PBE0-D3(BJ)/SMD//B3LYP-D4 run on the aqueous cleavage of the W-O bond of WO2(OH)-OWO2OH (a cluster model of WO3) by OH⁻, 6 further explicit waters, etchant at 1 mol/L, hydrolysis (remark: this method missed its lab check; the metal has fewer neighbors than in many solids, so may react far more easily than its film; the metal may hold too few waters; ωB97M-V's barriers on metals are below measured ones; forms with a further bridge, which can be much lower, were left out) finished: Gibbs energy barrier at 25 °C (largest rise from the reactants or any minimum reached first) = 44.3 kJ/mol, log10 of the Eyring rate per bond in s⁻¹ (25 °C, 1 mol/L of etchant) = 5.0
r2SCAN-D4/SMD//B3LYP-D4 run on reaction of the HF₂⁻ anion with SiF₃–Ge(GeH₃)₃ (model compound for SiGe) that cleaves the Si–Ge linkage in water, plus 3 explicit H2O, etchant conc. 1 M, proceeding associatively (remark: this method missed its lab check; rough, as its top isn't a saddle; ωB97M-V's barriers for Ge and SiGe are far above those from measured etch rates) finished: Gibbs energy barrier at 25 °C (largest rise from the reactants or any minimum reached first) = 29.5 kJ/mol, log10 of the Eyring rate per bond in s⁻¹ (25 °C, 1 mol/L of etchant) = 7.6
r2SCAN-D4/SMD//B3LYP-D4 run on Si–Si bond cleavage in the silicon cluster model SiF₃-SiF₃ by OH⁻ in aqueous solution, with 3 extra explicit water molecules and 1 M etchant, via an associative route other than the lowest route identified (remark: this method missed its lab check) finished: Gibbs energy barrier at 25 °C (largest rise from the reactants or any minimum reached first) = 49.1 kJ/mol
ωB97M-V/SMD//B3LYP-D4 run on aqueous acid attack by H₃O⁺ on cluster-modeled SiO₂ (Si(OH)F₂-OSiH₃) with hydrolytic Si-O bond rupture, no extra explicit H2O, [etchant] = 1 M, associative mechanism (remark: this method missed its lab check; with so few waters the barrier may be far off) finished: Gibbs energy barrier at 25 °C (largest rise from the reactants or any minimum reached first) = 94.6 kJ/mol, log10 of the Eyring rate per bond in s⁻¹ (25 °C, 1 mol/L of etchant) = -3.8, log10 of the second-order Eyring rate constant per bond in L mol⁻¹ s⁻¹ (25 °C, dilute limit) = -3.8
ωB97M-V/C-PCM//B3LYP-D4 run on Si-O cleavage by aqueous HO₂⁻ (O-O bond preserved) in a SiF₃-OSi(OH)₃ cluster representing SiO₂, plus 3 explicit H2O, etchant conc. 1 M, proceeding associatively (remark: this method missed its lab check) finished: Gibbs energy barrier at 25 °C (largest rise from the reactants or any minimum reached first) = 55.5 kJ/mol, log10 of the Eyring rate per bond in s⁻¹ (25 °C, 1 mol/L of etchant) = 3.1
PBE0-D3(BJ)/SMD//B3LYP-D4 run on the aqueous cleavage of the Si-N bond of Si(NH2)F2-NHSiH3 (a cluster model of silicon nitride) by HF with H3PO4, 3 further explicit waters, etchant at 1 mol/L, its parts already together, associative path (remark: this method missed its lab check; probably overstates the barrier, as another protonated group would leave first; ωB97M-V's Si-N barriers are far below those from measured etch rates) finished: Gibbs energy barrier at 25 °C (largest rise from the reactants or any minimum reached first) = 82.3 kJ/mol, log10 of the Eyring rate per bond in s⁻¹ (25 °C, 1 mol/L of preassociated etchant) = -1.6
ωB97M-V/SMD//B3LYP-D4 run on the aqueous oxidation of the Ge-Ge bond of Ge(GeH3)2(OH)-GeH3 (a cluster model of germanium) by H2O2 with HF, 3 further explicit waters, etchant at 1 mol/L, its parts already together, an alternative to the lowest path found, one-step oxidation (remark: this method missed its lab check; probably too high, as this functional overestimates saddles with a long O-O bond; ωB97M-V's barriers for Ge and SiGe are far above those from measured etch rates) finished: Gibbs energy barrier at 25 °C (largest rise from the reactants or any minimum reached first) = 146.6 kJ/mol
LC-ωPBE-D3(BJ)/SMD//B3LYP-D4 run on aqueous Ti(OH)₂F-OTi(OH)₃ + HF + H₃O⁺ reaction (Ti–O cleavage, TiO₂ cluster model), 3 extra explicit H2O, [preassociated etchant] = 1 M, via initial coordination of the entering group to the metal (remark: this method missed its lab check; the metal has fewer neighbors than in many solids, so may react far more easily than its film; the metal may hold too few waters; ωB97M-V's barriers on metals are below measured ones; forms with a further bridge, which can be much lower, were left out) finished: Gibbs energy barrier at 25 °C (largest rise from the reactants or any minimum reached first) = 46.1 kJ/mol, log10 of the Eyring rate per bond in s⁻¹ (25 °C, 1 mol/L of preassociated etchant) = 4.7